Relaxed structures from a DFT study of an adatom of Zn on free-standing monolayer 2H-WS2

They can include metastable forms and reference structures, such as a clean host or a free molecule. Learned potentials proposed many of the starting structures, and made any amorphous part.

A slab (S72W36Zn, charge -2), relaxed in r2SCAN+rVV10:
109
Lattice="19.0199 0 0 -9.5099 16.4717 0 0 0 19" pbc="T T F"
S -0.001 1.827 6.576
S 3.17 1.829 6.572
S 6.339 1.829 6.571
S 9.509 1.829 6.569
S 12.679 1.829 6.57
S 15.849 1.829 6.572
S -1.586 4.573 6.572
S 1.584 4.573 6.572
S 4.754 4.574 6.571
S 7.924 4.574 6.569
S 11.094 4.574 6.569
S 14.264 4.574 6.57
S -3.17 7.319 6.57
S -0.001 7.318 6.57
S 3.169 7.319 6.57
S 6.339 7.319 6.569
S 9.509 7.319 6.569
S 12.679 7.319 6.569
S -4.756 10.065 6.57
S -1.586 10.065 6.569
S 1.584 10.065 6.569
S 4.754 10.065 6.569
S 7.925 10.065 6.57
S 11.094 10.065 6.57
S -6.342 12.811 6.572
S -3.172 12.81 6.57
S -0.001 12.81 6.569
S 3.17 12.81 6.569
S 6.341 12.81 6.571
S 9.509 12.81 6.572
S -7.927 15.556 6.576
S -4.757 15.556 6.572
S -1.586 15.556 6.57
S 1.585 15.555 6.569
S 4.755 15.556 6.571
S 7.926 15.556 6.576
W 3.171 0.002 8.13
W 6.339 -0.001 8.128
W 9.509 -0.001 8.127
W 12.679 -0.001 8.127
W 15.848 0.001 8.13
W 1.588 2.744 8.13
W 4.755 2.744 8.129
W 7.925 2.744 8.127
W 11.094 2.744 8.127
W 14.264 2.745 8.128
W 17.431 2.744 8.13
W -0.001 5.489 8.129
W 3.169 5.489 8.128
W 6.34 5.49 8.127
W 9.509 5.489 8.127
W 12.679 5.49 8.127
W 15.848 5.489 8.128
W -1.585 8.235 8.127
W 1.584 8.234 8.127
W 4.755 8.235 8.127
W 7.924 8.234 8.127
W 11.095 8.234 8.127
W 14.264 8.234 8.127
W -3.17 10.98 8.127
W -0.001 10.98 8.126
W 3.169 10.98 8.126
W 6.339 10.979 8.127
W 9.509 10.979 8.128
W 12.679 10.979 8.128
W -4.755 13.725 8.128
W -1.586 13.725 8.127
W 1.585 13.725 8.126
W 4.754 13.725 8.128
W 7.926 13.723 8.13
W 11.093 13.722 8.13
W 9.509 16.47 8.136
S -0.001 1.834 9.689
S 3.172 1.83 9.689
S 6.341 1.829 9.685
S 9.509 1.829 9.684
S 12.678 1.829 9.685
S 15.846 1.83 9.689
S -1.587 4.576 9.686
S 1.585 4.576 9.686
S 4.755 4.575 9.685
S 7.924 4.574 9.684
S 11.094 4.574 9.684
S 14.263 4.575 9.685
S -3.171 7.32 9.684
S -0.001 7.32 9.685
S 3.169 7.32 9.684
S 6.339 7.32 9.684
S 9.509 7.319 9.684
S 12.679 7.319 9.684
S -4.755 10.064 9.684
S -1.585 10.065 9.684
S 1.584 10.065 9.684
S 4.754 10.065 9.684
S 7.924 10.064 9.685
S 11.094 10.064 9.685
S -6.34 12.808 9.686
S -3.17 12.81 9.684
S -0.001 12.81 9.684
S 3.169 12.81 9.684
S 6.338 12.808 9.685
S 9.509 12.807 9.688
S -7.922 15.553 9.689
S -4.754 15.555 9.686
S -1.585 15.555 9.684
S 1.584 15.555 9.684
S 4.753 15.555 9.685
S 7.92 15.553 9.689
Zn 0.017 0.015 12.431

A slab (S72W36Zn, charge +1, net moment 1 μB), relaxed in HSE06:
109
Lattice="18.9535 0 0 -9.4768 16.4142 0 0 0 19" pbc="T T F"
S 0 1.828 7.045
S 3.162 1.825 7.036
S 6.319 1.824 7.028
S 9.477 1.824 7.025
S 12.635 1.824 7.029
S 15.792 1.825 7.037
S -1.582 4.556 7.036
S 1.582 4.556 7.036
S 4.739 4.559 7.028
S 7.898 4.56 7.024
S 11.056 4.559 7.024
S 14.214 4.559 7.029
S -3.159 7.294 7.027
S 0 7.291 7.029
S 3.159 7.294 7.027
S 6.319 7.295 7.025
S 9.477 7.294 7.024
S 12.635 7.295 7.025
S -4.739 10.03 7.027
S -1.58 10.03 7.026
S 1.58 10.03 7.025
S 4.739 10.03 7.027
S 7.898 10.03 7.029
S 11.056 10.03 7.029
S -6.322 12.766 7.036
S -3.162 12.768 7.029
S 0 12.767 7.025
S 3.162 12.768 7.029
S 6.322 12.766 7.036
S 9.477 12.763 7.037
S -7.893 15.5 7.045
S -4.74 15.505 7.035
S -1.58 15.503 7.026
S 1.58 15.503 7.027
S 4.74 15.505 7.036
S 7.893 15.5 7.045
W 0 0 8.588
W 3.168 0.009 8.6
W 6.321 0.001 8.589
W 9.477 0.001 8.584
W 12.632 0.001 8.589
W 15.785 0.009 8.601
W 1.592 2.739 8.6
W 4.745 2.739 8.591
W 7.899 2.737 8.584
W 11.054 2.737 8.585
W 14.209 2.739 8.592
W 17.362 2.739 8.601
W 0 5.47 8.592
W 3.162 5.474 8.589
W 6.32 5.472 8.584
W 9.477 5.471 8.583
W 12.633 5.472 8.585
W 15.791 5.474 8.59
W -4.739 8.206 8.585
W -1.58 8.207 8.585
W 1.58 8.207 8.585
W 4.74 8.206 8.584
W 7.898 8.204 8.585
W 11.056 8.204 8.585
W -6.317 10.939 8.589
W -3.159 10.942 8.585
W 0 10.942 8.583
W 3.159 10.942 8.585
W 6.317 10.939 8.589
W 9.477 10.935 8.592
W -4.739 13.678 8.592
W -1.579 13.679 8.585
W 1.579 13.679 8.585
W 4.739 13.678 8.592
W 7.901 13.666 8.6
W 11.053 13.666 8.6
S 6.326 1.826 10.147
S 9.476 1.824 10.143
S 12.627 1.826 10.148
S 4.745 4.565 10.147
S 7.899 4.56 10.143
S 11.054 4.56 10.143
S 14.209 4.565 10.148
S -3.16 7.299 10.145
S 0 7.299 10.145
S 3.16 7.299 10.145
S 6.319 7.294 10.143
S 9.477 7.292 10.143
S 12.635 7.295 10.144
S -4.736 10.027 10.145
S -1.579 10.031 10.143
S 1.579 10.031 10.143
S 4.736 10.027 10.145
S 7.895 10.022 10.147
S 11.059 10.022 10.147
S -3.155 12.764 10.145
S 0 12.765 10.143
S 3.155 12.764 10.145
S -1.575 15.501 10.144
S 1.575 15.501 10.145
S 0 1.836 10.153
S 3.175 1.833 10.157
S 15.778 1.833 10.157
S -1.585 4.571 10.152
S 1.585 4.571 10.151
S 9.477 12.747 10.157
S -6.31 12.756 10.151
S 6.311 12.755 10.152
S -7.886 15.496 10.152
S -4.725 15.501 10.151
S 4.725 15.501 10.152
S 7.886 15.496 10.153
Zn 0.004 -0.001 11.976

A slab (S72W36Zn), relaxed in HSE06:
109
Lattice="18.9535 0 0 -9.4768 16.4142 0 0 0 19" pbc="T T F"
S 0.001 1.823 6.133
S 3.16 1.824 6.132
S 6.319 1.824 6.131
S 9.478 1.824 6.131
S 12.637 1.824 6.131
S 15.796 1.824 6.132
S -1.579 4.559 6.132
S 1.58 4.559 6.132
S 4.739 4.56 6.131
S 7.898 4.56 6.131
S 11.057 4.56 6.131
S 14.216 4.56 6.131
S -3.158 7.295 6.131
S 0.001 7.295 6.131
S 3.16 7.295 6.131
S 6.319 7.296 6.131
S 9.478 7.296 6.131
S 12.637 7.296 6.131
S -4.738 10.031 6.131
S -1.579 10.031 6.131
S 1.58 10.031 6.131
S 4.739 10.031 6.131
S 7.898 10.031 6.131
S 11.057 10.031 6.131
S -6.317 12.767 6.132
S -3.158 12.767 6.131
S 0.001 12.767 6.131
S 3.16 12.767 6.131
S 6.319 12.767 6.132
S 9.478 12.767 6.132
S -7.897 15.503 6.133
S -4.738 15.503 6.132
S -1.579 15.503 6.131
S 1.58 15.503 6.131
S 4.74 15.503 6.132
S 7.899 15.503 6.133
W 0.001 0 7.693
W 3.16 0.001 7.69
W 6.319 0 7.69
W 9.478 0 7.689
W 12.636 0 7.689
W 15.795 0.001 7.69
W -1.579 2.736 7.69
W 1.581 2.736 7.69
W 4.739 2.736 7.69
W 7.898 2.736 7.689
W 11.057 2.736 7.689
W 14.216 2.736 7.689
W -3.158 5.472 7.689
W 0.001 5.472 7.69
W 3.16 5.472 7.69
W 6.319 5.472 7.689
W 9.478 5.472 7.689
W 12.637 5.472 7.689
W -4.737 8.207 7.689
W -1.579 8.207 7.689
W 1.58 8.207 7.689
W 4.739 8.207 7.689
W 7.898 8.207 7.689
W 11.057 8.207 7.689
W -6.317 10.943 7.69
W -3.158 10.943 7.689
W 0.001 10.943 7.689
W 3.16 10.943 7.689
W 6.319 10.943 7.689
W 9.478 10.943 7.689
W -7.897 13.679 7.69
W -4.738 13.679 7.69
W -1.579 13.679 7.689
W 1.58 13.679 7.689
W 4.739 13.679 7.69
W 7.898 13.679 7.69
S 0.001 1.825 9.249
S 3.161 1.825 9.248
S 6.319 1.824 9.247
S 9.478 1.824 9.247
S 12.636 1.824 9.247
S 15.795 1.825 9.248
S -1.579 4.56 9.248
S 1.581 4.56 9.248
S 4.74 4.56 9.247
S 7.898 4.56 9.247
S 11.057 4.56 9.247
S 14.216 4.56 9.247
S -3.158 7.296 9.247
S 0.001 7.296 9.247
S 3.16 7.296 9.247
S 6.319 7.296 9.247
S 9.478 7.295 9.247
S 12.637 7.296 9.247
S -4.737 10.031 9.247
S -1.579 10.031 9.247
S 1.58 10.031 9.247
S 4.739 10.031 9.247
S 7.898 10.031 9.247
S 11.057 10.031 9.247
S -6.317 12.767 9.248
S -3.158 12.767 9.247
S 0.001 12.767 9.247
S 3.16 12.767 9.247
S 6.318 12.767 9.248
S 9.478 12.766 9.248
S -7.895 15.502 9.25
S -4.737 15.503 9.248
S -1.578 15.503 9.247
S 1.58 15.503 9.247
S 4.739 15.503 9.248
S 7.897 15.502 9.249
Zn 9.416 16.39 12.869

A slab (S72W36Zn), relaxed in HSE06:
109
Lattice="18.9535 0 0 -9.4768 16.4142 0 0 0 19" pbc="T T F"
S 0 1.823 6.161
S 3.159 1.824 6.16
S 6.318 1.824 6.16
S 9.477 1.824 6.16
S 12.636 1.824 6.16
S 15.795 1.824 6.16
S -1.579 4.559 6.16
S 1.579 4.559 6.16
S 4.738 4.56 6.16
S 7.897 4.56 6.16
S 11.056 4.56 6.16
S 14.215 4.56 6.16
S -3.159 7.295 6.16
S 0 7.295 6.16
S 3.159 7.295 6.16
S 6.318 7.295 6.16
S 9.477 7.295 6.16
S 12.636 7.295 6.16
S -4.738 10.031 6.16
S -1.579 10.031 6.16
S 1.58 10.031 6.16
S 4.738 10.031 6.16
S 7.897 10.031 6.16
S 11.056 10.031 6.16
S -6.318 12.767 6.16
S -3.159 12.767 6.16
S 0 12.767 6.16
S 3.159 12.767 6.16
S 6.318 12.767 6.16
S 9.477 12.767 6.16
S -7.898 15.503 6.161
S -4.739 15.503 6.16
S -1.579 15.502 6.16
S 1.58 15.502 6.16
S 4.739 15.503 6.16
S 7.898 15.503 6.161
W 0 0 7.721
W 3.159 0 7.719
W 6.318 0 7.718
W 9.477 0 7.718
W 12.636 0 7.718
W 15.795 0 7.719
W -1.58 2.736 7.719
W 1.58 2.736 7.719
W 4.739 2.736 7.718
W 7.897 2.736 7.718
W 11.056 2.736 7.718
W 14.215 2.736 7.718
W -3.159 5.472 7.718
W 0 5.471 7.718
W 3.159 5.472 7.718
W 6.318 5.472 7.718
W 9.477 5.472 7.718
W 12.636 5.472 7.718
W -4.738 8.207 7.718
W -1.579 8.207 7.718
W 1.58 8.207 7.718
W 4.738 8.207 7.718
W 7.897 8.207 7.718
W 11.056 8.207 7.718
W -6.318 10.943 7.718
W -3.159 10.943 7.718
W 0 10.943 7.718
W 3.159 10.943 7.718
W 6.318 10.943 7.718
W 9.477 10.943 7.718
W -7.897 13.678 7.719
W -4.738 13.679 7.718
W -1.579 13.679 7.718
W 1.58 13.679 7.718
W 4.739 13.679 7.718
W 7.897 13.678 7.719
S 0 1.825 9.278
S 3.16 1.824 9.277
S 6.318 1.824 9.276
S 9.477 1.824 9.276
S 12.635 1.824 9.276
S 15.794 1.824 9.277
S -1.58 4.56 9.277
S 1.58 4.56 9.277
S 4.739 4.56 9.276
S 7.897 4.56 9.276
S 11.056 4.56 9.276
S 14.215 4.56 9.276
S -3.159 7.295 9.276
S 0 7.295 9.276
S 3.159 7.295 9.276
S 6.318 7.295 9.276
S 9.477 7.295 9.276
S 12.636 7.295 9.276
S -4.738 10.031 9.276
S -1.579 10.031 9.276
S 1.58 10.031 9.276
S 4.738 10.031 9.276
S 7.897 10.031 9.276
S 11.056 10.031 9.276
S -6.318 12.766 9.277
S -3.159 12.767 9.276
S 0 12.767 9.276
S 3.159 12.767 9.276
S 6.318 12.766 9.277
S 9.477 12.766 9.277
S -7.896 15.502 9.278
S -4.738 15.502 9.277
S -1.579 15.502 9.276
S 1.579 15.502 9.276
S 4.738 15.502 9.277
S 7.896 15.502 9.278
Zn 9.477 16.397 12.84

A slab (S72W36Zn, charge +1, net moment 1 μB), relaxed in rev-vdW-DF2:
109
Lattice="19.0394 0 0 -9.5197 16.4886 0 0 0 19" pbc="T T F"
S 0.001 1.838 6.893
S 3.176 1.833 6.895
S 6.348 1.832 6.89
S 9.52 1.833 6.886
S 12.692 1.833 6.889
S 15.864 1.834 6.894
S -1.588 4.581 6.895
S 1.588 4.58 6.895
S 4.761 4.581 6.89
S 7.933 4.58 6.886
S 11.106 4.581 6.886
S 14.278 4.582 6.89
S -3.174 7.329 6.889
S -0.001 7.328 6.89
S 3.173 7.329 6.889
S 6.347 7.328 6.887
S 9.519 7.327 6.887
S 12.692 7.328 6.887
S -4.761 10.076 6.889
S -1.587 10.077 6.887
S 1.586 10.077 6.887
S 4.759 10.076 6.889
S 7.932 10.074 6.89
S 11.106 10.075 6.891
S -6.348 12.823 6.895
S -3.174 12.825 6.89
S 0 12.825 6.887
S 3.174 12.826 6.89
S 6.347 12.823 6.895
S 9.52 12.821 6.895
S -7.928 15.569 6.893
S -4.76 15.574 6.895
S -1.586 15.573 6.889
S 1.587 15.573 6.888
S 4.76 15.574 6.894
S 7.929 15.57 6.893
W 0 0 8.458
W 3.178 0.005 8.473
W 6.35 0 8.467
W 9.52 0.001 8.463
W 12.69 0.001 8.466
W 15.862 0.005 8.472
W 7.935 2.749 8.463
W 11.105 2.749 8.463
W 1.594 2.751 8.472
W 4.765 2.751 8.468
W 14.275 2.752 8.467
W 17.447 2.751 8.472
W -3.176 5.5 8.466
W 0 5.498 8.468
W 3.175 5.499 8.467
W 6.348 5.497 8.463
W 9.519 5.496 8.462
W 12.691 5.497 8.463
W -1.588 8.246 8.464
W 1.587 8.246 8.464
W 4.761 8.244 8.464
W 7.933 8.242 8.464
W 11.105 8.242 8.464
W 14.278 8.244 8.464
W -6.346 10.989 8.467
W -3.174 10.992 8.464
W 0 10.993 8.463
W 3.173 10.992 8.464
W 6.345 10.989 8.467
W 9.519 10.986 8.468
W -4.759 13.74 8.469
W -1.586 13.741 8.464
W 1.586 13.741 8.464
W 4.759 13.74 8.468
W 7.934 13.734 8.472
W 11.105 13.733 8.473
S 0.001 1.832 10.033
S 3.185 1.838 10.044
S 6.353 1.833 10.041
S 9.52 1.833 10.039
S 12.687 1.834 10.04
S 15.856 1.839 10.043
S -1.59 4.59 10.043
S 1.589 4.59 10.043
S 4.764 4.585 10.041
S 7.935 4.581 10.039
S 11.105 4.581 10.039
S 14.275 4.585 10.041
S -3.175 7.332 10.04
S 0 7.333 10.041
S 3.174 7.332 10.04
S 6.346 7.327 10.04
S 9.519 7.326 10.039
S 12.692 7.328 10.04
S -4.758 10.074 10.041
S -1.586 10.078 10.039
S 1.586 10.077 10.039
S 4.757 10.074 10.04
S 7.93 10.07 10.042
S 11.107 10.07 10.042
S -6.341 12.817 10.044
S -3.169 12.823 10.041
S 0 12.824 10.039
S 3.17 12.823 10.041
S 6.34 12.817 10.044
S 9.519 12.812 10.044
S -7.934 15.573 10.033
S -4.75 15.571 10.044
S -1.583 15.572 10.04
S 1.584 15.572 10.04
S 4.751 15.571 10.043
S 7.934 15.573 10.033
Zn 19.037 -0.001 12.114

A slab (S162W81Zn, charge +1, net moment 1 μB), relaxed in r2SCAN+rVV10:
244
Lattice="28.5298 0 0 -14.2649 24.7075 0 0 0 19" pbc="T T F"
S 0.001 1.834 7.112
S 3.173 1.831 7.101
S 6.34 1.831 7.089
S 9.51 1.831 7.078
S 12.68 1.831 7.072
S 15.85 1.831 7.072
S 19.02 1.832 7.077
S 22.19 1.832 7.089
S 25.358 1.832 7.1
S -1.588 4.572 7.098
S 1.587 4.571 7.098
S 4.756 4.575 7.089
S 7.925 4.576 7.079
S 11.095 4.576 7.072
S 14.265 4.576 7.07
S 17.435 4.576 7.072
S 20.604 4.576 7.079
S 23.773 4.576 7.089
S -3.171 7.319 7.084
S 0 7.315 7.087
S 3.17 7.318 7.084
S 6.341 7.32 7.078
S 9.51 7.321 7.072
S 12.68 7.321 7.069
S 15.85 7.321 7.069
S 19.019 7.321 7.072
S 22.189 7.32 7.077
S -4.756 10.064 7.075
S -1.585 10.062 7.077
S 1.585 10.062 7.077
S 4.756 10.064 7.075
S 7.926 10.066 7.072
S 11.095 10.066 7.07
S 14.265 10.066 7.069
S 17.435 10.066 7.07
S 20.604 10.066 7.072
S -6.341 12.811 7.072
S -3.171 12.81 7.072
S 0 12.809 7.072
S 3.171 12.81 7.072
S 6.341 12.811 7.072
S 9.511 12.811 7.072
S 12.68 12.811 7.072
S 15.85 12.811 7.072
S 19.019 12.811 7.072
S -7.927 15.557 7.075
S -4.757 15.557 7.072
S -1.586 15.556 7.071
S 1.586 15.556 7.071
S 4.757 15.557 7.072
S 7.927 15.557 7.075
S 11.096 15.556 7.077
S 14.265 15.556 7.079
S 17.434 15.556 7.078
S -9.513 18.303 7.084
S -6.343 18.304 7.077
S -3.172 18.303 7.072
S 0 18.303 7.071
S 3.172 18.303 7.072
S 6.343 18.304 7.077
S 9.512 18.303 7.084
S 12.681 18.301 7.09
S 15.848 18.301 7.09
S -11.1 21.047 7.099
S -4.758 21.049 7.077
S -1.586 21.048 7.072
S 1.586 21.048 7.072
S 4.758 21.049 7.077
S 11.1 21.047 7.099
S 14.265 21.043 7.101
S -7.931 21.051 7.088
S 7.931 21.051 7.087
S -12.677 23.791 7.113
S -9.513 23.797 7.099
S -6.342 23.794 7.084
S -3.171 23.794 7.075
S 0 23.793 7.072
S 3.171 23.794 7.075
S 6.342 23.795 7.083
S 9.514 23.797 7.098
S 12.678 23.791 7.112
W 9.513 0.001 8.641
W 12.681 0.001 8.635
W 15.849 0.001 8.635
W 19.017 0.002 8.641
W 7.93 2.748 8.645
W 11.097 2.747 8.637
W 14.265 2.747 8.634
W 17.433 2.747 8.637
W 20.6 2.748 8.645
W 6.345 5.493 8.645
W 9.513 5.492 8.638
W 12.681 5.492 8.633
W 15.849 5.492 8.633
W 19.017 5.492 8.637
W 22.185 5.494 8.645
W -4.759 8.237 8.641
W -1.587 8.236 8.645
W 1.586 8.236 8.645
W 4.758 8.237 8.641
W 7.928 8.237 8.637
W 11.096 8.236 8.633
W 14.265 8.236 8.632
W 17.433 8.236 8.633
W 20.602 8.237 8.637
W -6.341 10.981 8.635
W -3.171 10.981 8.637
W 0 10.981 8.638
W 3.171 10.981 8.637
W 6.341 10.981 8.635
W 9.511 10.98 8.634
W 12.68 10.98 8.633
W 15.85 10.98 8.633
W 19.019 10.98 8.634
W -7.926 13.725 8.635
W -4.756 13.726 8.634
W -1.585 13.726 8.634
W 1.585 13.726 8.634
W 4.756 13.726 8.634
W 7.926 13.725 8.635
W 11.095 13.724 8.637
W 14.265 13.723 8.638
W 17.435 13.724 8.637
W -9.51 16.469 8.641
W -6.341 16.471 8.637
W -3.17 16.472 8.634
W 0 16.472 8.633
W 3.17 16.472 8.634
W 6.341 16.471 8.637
W 9.51 16.468 8.641
W 12.679 16.466 8.645
W 15.849 16.466 8.645
W -7.926 19.216 8.645
W -4.755 19.217 8.638
W -1.585 19.217 8.634
W 1.585 19.217 8.634
W 4.755 19.217 8.638
W 7.925 19.216 8.645
W -6.339 21.963 8.645
W -3.17 21.963 8.637
W 0 21.963 8.634
W 3.17 21.963 8.637
W 6.339 21.964 8.645
W 0 0 8.66
W 3.181 0.01 8.67
W 6.346 0.002 8.654
W 22.185 0.002 8.653
W 25.35 0.011 8.669
W 1.6 2.75 8.669
W 4.763 2.75 8.658
W 23.767 2.75 8.658
W 26.931 2.75 8.669
W -3.175 5.495 8.653
W 0 5.491 8.658
W 3.175 5.495 8.653
W 11.094 19.211 8.654
W 14.264 19.207 8.659
W 17.435 19.211 8.654
W 12.684 21.948 8.669
W 15.846 21.947 8.67
W -9.511 21.962 8.659
W 9.511 21.963 8.658
S 3.189 1.841 10.231
S 6.354 1.834 10.215
S 9.518 1.832 10.204
S 12.682 1.831 10.198
S 15.847 1.831 10.198
S 19.012 1.833 10.204
S 22.177 1.834 10.214
S 25.341 1.842 10.23
S 0.001 1.852 10.227
S -1.593 4.591 10.222
S 1.592 4.591 10.222
S 4.765 4.585 10.215
S 7.933 4.58 10.205
S 11.099 4.578 10.199
S 14.265 4.577 10.196
S 17.431 4.578 10.199
S 20.597 4.58 10.205
S 23.764 4.586 10.215
S -3.175 7.33 10.209
S 0 7.329 10.211
S 3.174 7.33 10.209
S 6.345 7.327 10.204
S 9.514 7.323 10.199
S 12.681 7.322 10.196
S 15.849 7.322 10.196
S 19.016 7.323 10.199
S 22.184 7.326 10.204
S -4.757 10.07 10.201
S -1.586 10.071 10.202
S 1.586 10.07 10.203
S 4.757 10.07 10.201
S 7.927 10.068 10.198
S 11.096 10.065 10.196
S 14.265 10.064 10.196
S 17.434 10.065 10.196
S 20.603 10.068 10.198
S -6.34 12.811 10.198
S -3.17 12.813 10.197
S 0 12.813 10.197
S 3.17 12.813 10.197
S 6.34 12.811 10.198
S 9.51 12.809 10.198
S 12.68 12.807 10.199
S 15.85 12.807 10.199
S 19.02 12.809 10.198
S 11.093 15.549 10.204
S 14.265 15.547 10.206
S 17.437 15.549 10.204
S -7.923 15.553 10.201
S -4.754 15.556 10.197
S -1.585 15.557 10.196
S 1.585 15.557 10.196
S 4.754 15.556 10.197
S 7.923 15.553 10.201
S -9.505 18.293 10.21
S -6.337 18.299 10.203
S -3.168 18.301 10.197
S 0 18.301 10.196
S 3.168 18.301 10.197
S 6.337 18.299 10.202
S 9.504 18.294 10.209
S 12.676 18.287 10.215
S 15.852 18.287 10.216
S -11.086 21.033 10.223
S -7.919 21.044 10.212
S -4.751 21.046 10.203
S -1.584 21.047 10.197
S 1.584 21.047 10.197
S 4.751 21.046 10.202
S 7.919 21.044 10.211
S 11.086 21.033 10.222
S 14.264 21.025 10.23
S -12.662 23.781 10.228
S -9.493 23.792 10.223
S -6.33 23.792 10.209
S -3.166 23.793 10.201
S 0 23.793 10.198
S 3.166 23.793 10.201
S 6.331 23.793 10.209
S 9.494 23.792 10.222
S 12.662 23.782 10.228
Zn -0.001 0 11.931

A slab (S72W36Zn), relaxed in r2SCAN+rVV10:
109
Lattice="19.0199 0 0 -9.5099 16.4717 0 0 0 19" pbc="T T F"
S 0 1.827 6.501
S 3.17 1.83 6.499
S 6.34 1.83 6.498
S 9.51 1.83 6.498
S 12.68 1.83 6.498
S 15.85 1.83 6.499
S -1.585 4.574 6.499
S 1.585 4.574 6.499
S 4.755 4.575 6.498
S 7.925 4.575 6.498
S 11.095 4.575 6.498
S 14.265 4.575 6.498
S -3.17 7.32 6.498
S 0 7.32 6.498
S 3.17 7.32 6.498
S 6.34 7.32 6.498
S 9.51 7.32 6.498
S 12.68 7.32 6.498
S -4.755 10.066 6.498
S -1.585 10.066 6.498
S 1.585 10.066 6.498
S 4.755 10.066 6.498
S 7.925 10.065 6.498
S 11.095 10.065 6.498
S -6.341 12.811 6.499
S -3.17 12.811 6.498
S 0 12.811 6.498
S 3.17 12.811 6.498
S 6.341 12.811 6.498
S 9.51 12.811 6.499
S -7.927 15.558 6.501
S -4.756 15.557 6.499
S -1.585 15.556 6.498
S 1.585 15.556 6.498
S 4.756 15.557 6.498
S 7.927 15.558 6.501
W 0 0 8.068
W 3.17 0.001 8.061
W 6.34 0 8.061
W 9.51 0 8.061
W 12.68 0 8.061
W 15.85 0.001 8.061
W -1.586 2.745 8.061
W 1.586 2.745 8.061
W 4.756 2.745 8.061
W 7.925 2.745 8.061
W 11.095 2.745 8.061
W 14.264 2.745 8.061
W -3.17 5.49 8.061
W 0 5.49 8.061
W 3.17 5.49 8.061
W 6.34 5.49 8.061
W 9.51 5.49 8.061
W 12.68 5.49 8.061
W -4.755 8.236 8.061
W -1.585 8.235 8.061
W 1.585 8.235 8.061
W 4.755 8.235 8.061
W 7.925 8.235 8.061
W 11.095 8.235 8.061
W -6.34 10.98 8.061
W -3.17 10.981 8.061
W 0 10.981 8.061
W 3.17 10.981 8.061
W 6.34 10.98 8.061
W 9.51 10.98 8.061
W -7.926 13.725 8.061
W -4.755 13.726 8.061
W -1.585 13.726 8.061
W 1.585 13.726 8.061
W 4.755 13.726 8.061
W 7.926 13.725 8.061
S 0 1.834 9.626
S 3.171 1.831 9.625
S 6.34 1.83 9.624
S 9.51 1.83 9.624
S 12.679 1.83 9.624
S 15.848 1.831 9.625
S -1.585 4.576 9.624
S 1.585 4.576 9.624
S 4.756 4.575 9.624
S 7.925 4.575 9.624
S 11.095 4.575 9.623
S 14.264 4.575 9.624
S -3.17 7.321 9.624
S 0 7.32 9.624
S 3.17 7.321 9.624
S 6.34 7.32 9.624
S 9.51 7.32 9.623
S 12.68 7.32 9.624
S -4.755 10.066 9.624
S -1.585 10.066 9.623
S 1.585 10.066 9.623
S 4.755 10.066 9.624
S 7.925 10.065 9.624
S 11.095 10.065 9.624
S -6.34 12.81 9.624
S -3.17 12.811 9.623
S 0 12.811 9.623
S 3.17 12.811 9.623
S 6.34 12.81 9.624
S 9.51 12.809 9.625
S -7.921 15.554 9.626
S -4.754 15.556 9.624
S -1.585 15.556 9.624
S 1.585 15.556 9.624
S 4.754 15.556 9.624
S 7.921 15.554 9.626
Zn 9.504 16.467 12.502

A slab (S72W36Zn), relaxed in rev-vdW-DF2:
109
Lattice="19.0394 0 0 -9.5197 16.4886 0 0 0 19" pbc="T T F"
S 0 1.83 6.379
S 3.174 1.832 6.377
S 6.347 1.832 6.377
S 9.52 1.832 6.377
S 12.693 1.832 6.377
S 15.866 1.832 6.378
S -1.587 4.58 6.378
S 1.587 4.579 6.377
S 4.76 4.58 6.377
S 7.933 4.58 6.377
S 11.106 4.58 6.377
S 14.279 4.58 6.378
S -3.173 7.328 6.377
S 0 7.328 6.377
S 3.173 7.328 6.377
S 6.346 7.328 6.377
S 9.52 7.328 6.377
S 12.693 7.328 6.377
S -4.76 10.076 6.377
S -1.587 10.076 6.377
S 1.587 10.076 6.377
S 4.76 10.077 6.377
S 7.933 10.076 6.377
S 11.106 10.076 6.377
S -6.347 12.825 6.378
S -3.174 12.825 6.378
S 0 12.825 6.377
S 3.174 12.825 6.377
S 6.347 12.825 6.377
S 9.52 12.824 6.377
S -7.935 15.574 6.38
S -4.76 15.573 6.378
S -1.587 15.572 6.378
S 1.587 15.573 6.377
S 4.76 15.573 6.378
S 7.935 15.574 6.379
W 0 0 7.959
W 3.174 0.001 7.953
W 6.347 0 7.953
W 9.52 0 7.953
W 12.693 0 7.953
W 15.866 0.001 7.953
W -1.587 2.748 7.953
W 1.587 2.748 7.952
W 4.761 2.748 7.952
W 7.933 2.748 7.953
W 11.106 2.748 7.953
W 14.279 2.749 7.953
W -3.173 5.496 7.953
W 0 5.496 7.953
W 3.173 5.496 7.952
W 6.346 5.496 7.952
W 9.52 5.496 7.952
W 12.693 5.496 7.953
W -4.76 8.244 7.953
W -1.587 8.244 7.953
W 1.587 8.244 7.952
W 4.76 8.244 7.952
W 7.933 8.244 7.952
W 11.106 8.244 7.953
W -6.347 10.992 7.953
W -3.173 10.992 7.953
W 0 10.992 7.953
W 3.173 10.992 7.952
W 6.346 10.992 7.952
W 9.52 10.992 7.953
W -7.934 13.74 7.953
W -4.76 13.741 7.953
W -1.587 13.74 7.953
W 1.587 13.741 7.953
W 4.76 13.741 7.953
W 7.934 13.74 7.953
S 0.001 1.836 9.53
S 3.175 1.833 9.529
S 6.347 1.832 9.528
S 9.52 1.832 9.528
S 12.693 1.832 9.528
S 15.865 1.833 9.529
S -1.587 4.58 9.529
S 1.587 4.58 9.528
S 4.76 4.58 9.528
S 7.933 4.58 9.528
S 11.106 4.58 9.528
S 14.279 4.58 9.528
S -3.173 7.328 9.528
S 0 7.328 9.528
S 3.173 7.328 9.528
S 6.346 7.328 9.528
S 9.519 7.328 9.528
S 12.693 7.328 9.528
S -4.76 10.076 9.528
S -1.587 10.076 9.528
S 1.587 10.076 9.528
S 4.76 10.076 9.528
S 7.933 10.076 9.528
S 11.106 10.076 9.528
S -6.347 12.824 9.529
S -3.173 12.824 9.528
S 0 12.824 9.528
S 3.174 12.824 9.528
S 6.347 12.824 9.528
S 9.52 12.823 9.529
S -7.93 15.571 9.53
S -4.759 15.573 9.529
S -1.586 15.573 9.528
S 1.587 15.573 9.528
S 4.76 15.573 9.529
S 7.93 15.571 9.53
Zn 0.002 0.014 12.623
